DFT results

Compound  Space group  System  Functional  Net magnetic moment [μB per atom]
Ni3Ir2Co5  P3m1  on the lattice of Ru3Ir2Co5  DFT (r2SCAN)  1.32
CrBiSe₂  R-3m  -  hybrid DFT (HSE06)  0.00
SrFeAl₂  P2₁/m  -  DFT (PBEsol)  0.00
BaNiBiO6  P312  -  mTASK  0.11
VTi₃S₄Te₄  P3m1  -  rMS-RPBEl  0.10
BaMnZnF₆  P312  -  mBEEF  0.56
Co₃PtCu  R3m  under an applied pressure of 7.5 GPa  DFT (r2SCAN)  1.13
Fe7Co  I4/mmm  -  vdW-DF2  2.30
Mn₂MoN  R3m  -1% (11-20) biaxial strain  DFT (r2SCAN)  1.03
wolframite-type iron orthoniobate  -  +2% (001) biaxial strain  DFT (PBEsol)  0.83
Ba₂CePuO₆  Fm-3m  -  AM05+U  0.40
FePdSe₄  C2/m  moments aligned ↑↑↓  rev-vdW-DF2+SOC  0.06